{"compound": "Ca3Pd2Ag", "space_group": "P4/mmm", "system": "(110) surface, 10.0 Å film", "method": "HSE06", "density of states within about 0.2 eV of the Fermi level [states/eV per atom]": 0.259}
{"compound": "La2InGa", "space_group": "Fm-3m", "method": "rev-vdW-DF2", "computed band gap [eV]": 0.0}
{"compound": "hexagonal DyCuSi", "space_group": "P6₃/mmc, no. 194", "method": "SCAN+rVV10", "computed band gap [eV]": 0.0}
{"compound": "tetragonal BaMgAu(101)", "space_group": "P4/nmm, no. 129", "system": "7.9 Å film", "method": "HSE06", "density of states within about 0.2 eV of the Fermi level [states/eV per atom]": 0.586}
{"compound": "hexagonal CuAuO₂", "space_group": "P6₃/mmc, no. 194", "method": "r2SCAN+D4", "net magnetic moment [μB/atom]": 0.4}
{"compound": "rhombohedral GeRhTe₃", "space_group": "R-3, no. 148", "system": "two-dimensional crystal, 2 layers", "method": "rVV10", "cleavage energy [J/m2]": 0.4}
{"compound": "triclinic V₉Zn₂Si₁₆", "space_group": "P1, no. 1", "system": "far pair", "method": "HSE06", "remark": "doubtful: it includes the strain energy of another functional's geometry", "interaction energy of the pair (negative for attraction) [eV]": 0.236}
{"compound": "rhombohedral HfNb₂WC₃", "space_group": "R3m, no. 160", "system": "Zr dopant on a Nb site (Zr_{Nb}) (3-fold site), 1 in 14", "method": "r2SCAN+SOC", "density of states within about 0.4 eV of the Fermi level [states/eV per atom]": 0.356}
{"compound": "rhombohedral Cs₂K₂CdP₂(11-20)", "space_group": "R-3m, no. 166", "system": "14.4 Å film", "method": "LDA", "remark": "doubtful: it includes the strain energy of another functional's geometry", "surface energy [J/m2]": 0.3}
{"compound": "trigonal ordered Hf₀.₇₅Ti₀.₂₅P(11-20)", "space_group": "P3m1, no. 156", "system": "9.0 Å film", "method": "GGA-PBEsol", "surface energy [J/m2]": 2.0}
{"compound": "monoclinic Sr₂WO₅", "space_group": "C2, no. 5", "method": "MACE-MPA-0 (machine-learned potential)", "volume [Å³/atom]": 18}
{"compound": "In2AlAs2Sb", "space_group": "Cm", "system": "(010) surface, 6.5 Å film", "method": "HSE06", "ionization energy [eV]": 5.3}
{"compound": "orthorhombic Y₂NCl₃", "space_group": "Pbcn, no. 60", "system": "S dopant on a Cl site (S_{Cl}) (3-fold site), 1 in 12", "method": "r²SCAN", "net spin moment of the cell [μB]": 1, "largest spin moment on one atom [μB]": 0.709}
{"compound": "hexagonal Hf₄SnC₂Se", "space_group": "P-6m2, no. 187", "system": "S dopant on a Se site (S_{Se}), 1 in 4", "method": "GGA-PBEsol", "substitution energy [eV]": -0.7}
{"compound": "triclinic trisilver arsenate", "space_group": "P-1, no. 2", "system": "neutral interstitial As (Asᵢ), 32-atom cell, from the pure elements", "method": "r²SCAN", "formation energy [eV]": 2.0}
{"compound": "tetragonal RhPtNi₂(100)", "space_group": "I-4m2, no. 119", "system": "3.6 Å film", "method": "TASK", "remark": "doubtful", "spin polarisation near the Fermi level [%]": -65.48}
{"compound": "tetragonal Ca₄Mg", "space_group": "P-42₁c, no. 114", "method": "SevenNet-l3i5 (machine-learned potential)", "formation energy [eV/atom]": 0.0}
{"compound": "tetragonal Mg₅AgSn₄", "space_group": "P4/mmm, no. 123", "method": "PET-OMAD-S (machine-learned potential)", "volume [Å³/atom]": 22}
{"compound": "WC-type hafnium monosulfide", "space_group": "P-6m2, no. 187", "system": "O dopant on a S site (O_{S}), 1 in 18", "method": "r2SCAN+rVV10", "density of states within about 0.4 eV of the Fermi level [states/eV per atom]": 0.087}
{"compound": "rhombohedral NiCuF₆", "space_group": "R-3, no. 148", "method": "GGA-PBEsol", "remark": "without LO-TO splitting", "highest zone-center phonon frequency [cm-1]": 572}
{"compound": "tetragonal Hf₂FePtSb₂(110)", "space_group": "I-42d, no. 122", "system": "6.6 Å film", "method": "PBEsol+SOC", "surface energy [J/m2]": 1.8}
{"compound": "triclinic Ga₆PAs₂Sb₃", "space_group": "P1, no. 1", "system": "Te dopant on a Sb site (Te_{Sb}) (site 3 of 3), 1 in 6", "method": "HSE06", "remark": "doubtful: it includes the strain energy of another functional's geometry", "substitution energy [eV]": 0.4}
{"compound": "MgMn2Rh3", "space_group": "P4/mmm", "method": "GGA-PBEsol", "bulk modulus [GPa]": 172}
{"compound": "Cu2Sb-type manganese aluminum germanide", "space_group": "P4/nmm, no. 129", "system": "Ni dopant on a Ge site (Ni_{Ge}), 12.5% Ni", "method": "HSE06", "density of states within about 0.4 eV of the Fermi level [states/eV per atom]": 0.322, "spin polarisation near the Fermi level [%]": -28.90, "net spin moment of the cell [μB]": 26.25, "largest spin moment on one atom [μB]": 3.485}
{"compound": "LaMn2Al2C", "space_group": "P4/mmm", "system": "neutral Al-on-Mn antisite, 24-atom cell, from the pure elements", "method": "r2SCAN+rVV10", "remark": "doubtful", "formation energy [eV]": 0.8}
{"compound": "TiTa2Ru6Al3", "space_group": "P-3m1", "method": "GGA-PBEsol", "bulk modulus [GPa]": 248}
{"compound": "tetragonal FeNi₂S₄", "space_group": "I4₁/amd, no. 141", "system": "neutral Ni-on-S antisite defect (Ni_{S}), 28-atom cell, from the pure elements", "method": "PET-OMat-S (machine-learned potential)", "formation energy [eV]": 2.6}
{"compound": "trigonal Pt₂Al₃", "space_group": "P-3m1, no. 164", "system": "Ta dopant on an Al site (Ta_{Al}) (6-fold site), 1 in 18", "method": "HSE06", "density of states within about 0.4 eV of the Fermi level [states/eV per atom]": 0.183}
{"compound": "Na", "space_group": "Im-3m", "system": "neutral C interstitial, 32-atom cell, from the pure elements", "method": "GGA-PBEsol", "formation energy [eV]": 3.8}
{"compound": "tetragonal Zr₃MoRh₂", "space_group": "P4/mmm, no. 123", "system": "neutral Mo vacancy (V_{Mo}), 24-atom cell", "method": "MS-PBEl", "density of states within about 0.4 eV of the Fermi level [states/eV per atom]": 0.746}
{"compound": "trigonal tricalcium dinitride(10-11)", "space_group": "P-3m1, no. 164", "system": "8.9 Å film", "lab value": "bulk Ca3N2 (α, anti-bixbyite, Ia-3): band gap 1.55 eV", "method": "LDA", "computed band gap [eV]": 0.9}
{"compound": "Fe2Pt2Cu3Ni3", "space_group": "Pm", "method": "r²SCAN", "net magnetic moment [μB/atom]": 0.8}